We ran rev-vdW-DF2 on the reaction CH3N(CH2)CH2C(CH2)O* + O* → CH2N(CH2)CH2C(CH2)O* + OH* on Cu(111) (remark: not checked against measurements) and found that its reaction energy (each species adsorbed separately) is 0.10 eV.
When the reaction [C4H10O3P]* + Ru(PhEt)(Et-chd) → [C4H10O3P]Ru(PhEt)* + Et-chd (Ru(PhEt)(Et-chd) = (1-ethyl-1,4-cyclohexadiene)(ethylbenzene)ruthenium) at a full inhibitor layer of butylphosphonic acid (bound by BuPO3H2 + OH* → PC4H10O3* + H2O; 0.7 per nm²) on methylated amorphous SiO2 (a model of SiOCH), with 2.8 Si-CH3 and 1.4 OH per nm² (1.45 nm² cell) is calculated with optB88-vdW//r2SCAN+rVV10 (remark: not checked against measurements; one patch of a glass that a learned potential made; the slab may have a lower form), the reaction energy (from the separated reactants to the separated products) is 2.35 eV.
We ran r2SCAN+rVV10//rev-vdW-DF2 on the conversion of surface-bound RuF5 and Si(CH3)3 into surface-bound RuF4 and SiF(CH3)3 on Ru(0001) (remark: this method puts whole depositions too far uphill) and found that its reaction energy (each species adsorbed separately) is -0.48 eV.
When splitting of adsorbed cyclo[CH(SiCl3)CHCHCHCH] into adsorbed Cp and adsorbed SiCl3 on the Co/Si-terminated (110) facet of CoSi2 is calculated with rev-vdW-DF2 (remark: not checked against measurements), the reaction energy (each species adsorbed separately) is -0.45 eV.
When the reaction RhF6* → RhF5* + F* on Rh(111) is calculated with optB88-vdW//rev-vdW-DF2 (remark: this method puts whole depositions too far uphill), the reaction energy (each species adsorbed separately) is -1.16 eV.
When dissociation of adsorbed CH3CH2CH2CH3 into CH3CH2CH2CH2* and H* on Si-terminated C54 TiSi2(111) is calculated with RPBE//rev-vdW-DF2 (remark: not checked against measurements), the reaction energy (each species adsorbed separately) is 0.44 eV.
We ran optB88-vdW//r2SCAN+rVV10 on the reaction [C4H9O3P]H* + MoO2Cl2 → [C4H9O3P]MoOCl2(OH)* at a full inhibitor layer of butylphosphonic acid (bound by BuPO3H2 + OH* → PC4H10O3* + H2O; 5.4 per nm²) on non-crystalline Al2O3 with 7.2 surface OH groups per square nanometer (A = 1.11 nm² per cell) (remark: not checked against measurements; one patch of a glass that a learned potential made; the reference layer relaxed to a lower form; the slab has a lower form) and found that its reaction energy (from the separated reactants to the adsorbed products) is -0.14 eV.
We ran rev-vdW-DF2 on SiCl* → Cl* + Si* on Si-terminated tetragonal MoSi2(112) (remark: not checked against measurements; the surface itself rearranges) and found that its reaction energy (each species adsorbed separately) is -0.59 eV.
We ran HSE06-D3(BJ)//r2SCAN+rVV10 on the reaction O-H* + Ru(tmm)(CO)3 → O-Ru(CO)3(tmm·H)* (Ru(tmm)(CO)3 = tricarbonyl(trimethylenemethane)ruthenium) at a full inhibitor layer of 3-hexyne (bound by hexyne + H* → C6H11*; 2.7 per nm²), less one molecule per cell, on amorphous MoO3 with 4.1 OH per nm² (a model of molybdenum's native oxide) (1.46 nm² cell) (remark: not checked against measurements; a surface atom is drawn up, over an unknown barrier; one patch of a glass that a learned potential made) and found that its reaction energy (from the separated reactants to the adsorbed products) is -0.43 eV.
When the etch step *MoO2 + *O → MoO3(g) (the Mo is an adatom, and takes O from the terrace) on Mo(110) whose terrace holds 8.0 O atoms per nm² (surface area of 1.12 nm² per cell) is calculated with r2SCAN+rVV10 (remark: not checked against measurements), the reaction energy (to the separated products) is 5.64 eV, the reaction energy (to the adsorbed products, before desorption) is 0.35 eV, the desorption energy of the gaseous product is 5.30 eV, the reaction energy (to the adsorbed product in its lowest form found) is -0.02 eV and the desorption energy of the gaseous product (from its lowest adsorbed form found) is 5.67 eV.
We ran rev-vdW-DF2 on CCCCC* → CCC* + C2* on Si-terminated tetragonal WSi2(112) (remark: not checked against measurements; the surface itself rearranges) and found that its reaction energy (each species adsorbed separately) is 0.90 eV.
When the acac-release step BHOC(CH3)(CHC(CH3)(O))* ⟶ acac* + BH* at the Ir(211) surface (acac: acetylacetonate) is calculated with optB88-vdW//rev-vdW-DF2 (remark: not checked against measurements), the reaction energy (each species adsorbed separately) is -0.24 eV.
We ran rev-vdW-DF2//r2SCAN+rVV10 on the reaction SiMe2(NMe2)2 → C6H17N2Si* + H* (by C-H scission, with the H going to the surface's N; SiMe2(NMe2)2 = bis(dimethylamino)dimethylsilane) on bare TiN(100) (1.16 nm² cell) (remark: not checked against measurements) and found that its reaction energy (from the separated reactants to the adsorbed products) is 0.04 eV.
We ran rev-vdW-DF2 on the elementary step AlH2* → AlH* + H* on the Al-terminated (110) surface of γ-TiAl (remark: this method puts whole depositions too far uphill) and found that its reaction energy (each species adsorbed separately) is -0.57 eV.
When the reaction Mo((CH3)3CN)2(NH2)* → Mo((CH3)3CNH)((CH3)3CN)(NH)* on Mo/N-terminated β-Mo2N(001) is calculated with RPBE//rev-vdW-DF2 (remark: this method puts whole depositions too far uphill; the program warned about an electronic state), the reaction energy (each species adsorbed separately) is 0.03 eV.
When the etch step (*Si)2(*SiCl)GeCl + Cl(g) → Ge-Cl-Si, with the radical bridging the two atoms whose bond has parted (Cl• breaking the Ge-Si dimer bond, from the Ge side) on Si0.5Ge0.5(100)(2×1) with one Cl per dimer atom (Ge site, starting bonds (Å): Cl 2.16, Si 2.40, Si 2.41, Si 2.46, cell 1.22 nm²) is calculated with rev-vdW-DF2//r2SCAN+rVV10 (remark: not checked against measurements; its electronic state is in doubt; one random arrangement of the alloy; other bonds change too; without the halogen atom's spin-orbit coupling), the reaction energy (from the separated reactants to the product) is -1.55 eV.
We ran rev-vdW-DF2//r2SCAN+rVV10 on the reaction F* + HfCp(NMe2)3 → NMe2* + Hf(C5H5)F(NMe2)2 (HfCp(NMe2)3 = (cyclopentadienyl)tris(dimethylamido)hafnium) on a-Si3N4 surface at coverages of 4.3 nm⁻² for F and 4.3 nm⁻² for NH (A = 1.16 nm² per cell) (remark: not checked against measurements; its edge-sharing tetrahedra may be unusually reactive; one patch of a glass that a learned potential made; the product isn't quite the equation's; the slab has a lower form) and found that its reaction energy (from the separated reactants to the separated products) is -0.63 eV.
When the reaction F* + SiMe3(NMe2) → NMe2* + SiMe3F (SiMe3(NMe2) = (dimethylamino)trimethylsilane) on a-HfO2 (F coverage: 6.7 nm⁻²) (A = 1.19 nm² per cell) is calculated with ωB97M-V//r2SCAN+rVV10 (remark: not checked against measurements; one patch of a glass that a learned potential made; the slab has a lower form), the reaction energy (from the separated reactants to the adsorbed products) is -0.52 eV, the reaction energy (from the separated reactants to the separated products) is 0.00 eV and the desorption energy of the gaseous product is 0.52 eV.
When the reaction Ta((CH3)3CN)(N(CH3)2)3(NH)* → Ta((CH3)3CN)(N(CH3)2)3* + NH* on N-terminated ε-TaN(10-11) is calculated with rev-vdW-DF2 (remark: this method puts whole depositions too far uphill), the reaction energy (each species adsorbed separately) is -0.57 eV.
When HCl* dissociation to Cl* and H* on the Si-terminated NbSi2(10-12) surface is calculated with r2SCAN+rVV10//rev-vdW-DF2 (remark: not checked against measurements), the reaction energy (each species adsorbed separately) is -1.86 eV.
When the dissociation step *Ni(C2H4)Cl → *NiCl + *C2H4 on the (110) facet of NiAl terminated by both Al and Ni is calculated with r2SCAN+rVV10//rev-vdW-DF2 (remark: this method puts whole depositions too far uphill), the reaction energy (each species adsorbed separately) is 0.73 eV.
We ran rev-vdW-DF2 on the reaction Ir(CH3CH(CH2)CH3)(CO)3* → Ir(CH3C(CH2)CH3)(CO)3* + H* on Al/Ir-terminated IrAl(110) (remark: this method puts whole depositions too far uphill) and found that its reaction energy (each species adsorbed separately) is -0.18 eV.
When the reaction NiCp2* → Ni(Cp)* + (Cp)* on Ni-terminated δ-Ni2Si(100) (axes b < a < c) is calculated with r2SCAN+rVV10//rev-vdW-DF2 (remark: this method puts whole depositions too far uphill), the reaction energy (each species adsorbed separately) is -2.49 eV.
We ran optB88-vdW//rev-vdW-DF2 on the reaction CH2C* → CH2* + C* on Si-terminated ZrSi2(021) (axes c < a < b) (remark: not checked against measurements) and found that its reaction energy (each species adsorbed separately) is -0.37 eV.